Simulation summary

compound  case  theory  remark  Ir Hirshfeld charge (product) [e]
oxidative addition of HBr to Ir(acac)(CO)2 to form IrH(acac)Br(CO)2 in the gas phase  acac: acetylacetonate  ωB97X-D3(BJ)  the path may end in a higher isomer of the product  0.23